Computed values

We ran r2SCAN+rVV10 on K2V3O8 fresnoite and found that its shear modulus is 23 GPa and its Young's modulus is 58 GPa.
When FeGa2SiO6 (space group P-1) is calculated with PBE, the largest atomic moment is 3.36 μB, the magnetisation is 0.00 T, the size of the spin polarisation at Fermi level is 0.0 % and the lead of parallel spins over the best other order is -9 meV per magnetic atom.
We ran r²SCAN on BaAu(CN)3 (space group P21/m) and found that its formation energy is -0.2 eV per atom.
When CdFe2S4 (space group P-421m) is calculated with r²SCAN, the gain of the lowest order found, collinear or not, over the try's own is 19.6 meV per magnetic atom, the gain of a non-collinear order with the crystal held is 29.4 meV per magnetic atom, the angle between the nearest spins that lie on no one line is 114 °, the gain of a non-collinear order over the lowest collinear one is 19.6 meV per magnetic atom, the gain of a non-coplanar order over the lowest flat or collinear one is 0.0 meV per magnetic atom and the lead of the lowest order, collinear or not, over parallel spins is 397 meV per magnetic atom.
When RbTl2NbO4 (space group Imm2) is calculated with r2SCAN+rVV10, the formation energy is -1.9 eV per atom.
When ThCr2Si2-type GdIr2Si2 is calculated with r²SCAN, the volume is 17 Å³ per atom.
We ran HSE06 on TaO2I (space group Cmcm) and found that its net magnetic moment is 0.0 μB per atom.
We ran PBE on CaSiB2O6 (space group I4/m) and found that its volume is 10 Å³ per atom.
When LuTaO4 (space group P4/nbm) is calculated with r2SCANh, the theoretical band gap is 2.9 eV.
When CsAs2F7 (space group C2/m) is calculated with r2SCAN, harmonic, the lowest optical phonon at Γ (negative if imaginary) by r2SCAN is -33 cm⁻¹, the highest phonon at Γ without the LO shift by r2SCAN is 652 cm⁻¹, the lowest phonon among the waves that double the cell (negative if imaginary) by r2SCAN is -50 cm⁻¹, the most imaginary phonon (negative, or 0 if there is none) by r2SCAN is -50 cm⁻¹ and the top of the phonon spectrum by r2SCAN is 677 cm⁻¹.
We ran r²SCAN on α-YSF (space group P4/nmm) and found that its formation energy is -3.3 eV per atom.
We ran r²SCAN on RuSi4P4 (space group Cc) and found that its formation energy is -0.3 eV per atom.
When MnSnO4 (space group P-421m) is calculated with r2SCAN+U, the net magnetic moment is 0.0 μB per atom.
When Na2BaSe2 (space group Pnma) is calculated with r2SCAN+rVV10, the density is 3.96 g/cm³, the energy above competing phases is 114 meV/atom and the cohesive energy is 3.57 eV/atom.
We ran HSE06 on Rb2AgIrBr6 (space group P-3m1) and found that its theoretical band gap is 2.7 eV.
We ran r2SCAN+rVV10 on Bi2HgSe4 (space group C2/m) and found that its formation energy is -0.3 eV per atom.
When Cs3NaTe (space group Pnma) is calculated with PBE, the net magnetic moment is 0.0 μB per atom.
When Li7P5 (space group R3m) is calculated with LAK, the volume is 17 Å³ per atom.
We ran r2SCAN+D4 on ZrIrBi (space group F-43m) and found that its net magnetic moment is 0.0 μB per atom.
We ran r²SCAN on NbMo2Rh (space group P42/mmc) and found that its net magnetic moment is 0.0 μB per atom.
We ran PBE on ZrS (space group P4/nmm) and found that its theoretical band gap is 0.0 eV. When ZrS (NaCl type, Fm-3m) is measured, the band gap is 0 eV (a metal, no gap).
We ran r2SCAN+U on Fe4F13 (space group P-4m2) and found that its largest atomic moment is 4.10 μB, its magnetisation is 0.00 T and its lead of parallel spins over the best other order is -84 meV per magnetic atom.
When Co2Ge3Se4S4 (space group I-4) is calculated with r²SCAN, the net magnetic moment is 0.0 μB per atom.
When MnRuO4 (space group P21/c) is calculated with r2SCAN+U, the formation energy is -1.6 eV per atom.
When NaSrGa2Sn2 (space group P63/mmc) (spin polarization neglected) is calculated with r²SCAN, the volume is 27 Å³ per atom.
We ran PBE on Dy2Pt2In (space group P4/mbm) and found that its volume is 22 Å³ per atom.
We ran r²SCAN on CuNbS2 (space group P63mc) and found that its net magnetic moment is 0.0 μB per atom.
We ran PBE on ZrBi (space group Cmcm) and found that its formation energy is -0.4 eV per atom.
We ran PBE on YCu5S4 (space group P2/c) and found that its volume is 17 Å³ per atom.
We ran r2SCAN+U on CoMn2ReO6 (space group P1) and found that its formation energy is -1.8 eV per atom.
We ran r²SCAN on Cr2AsP3 (space group C2/m) and found that its density is 4.78 g/cm³, its energy above competing phases is 39 meV/atom and its cohesive energy is 3.70 eV/atom.
When CdInGaTe4 (space group I-4) is calculated with r²SCAN, the density is 5.48 g/cm³, the energy above competing phases is 4 meV/atom and the cohesive energy is 2.69 eV/atom.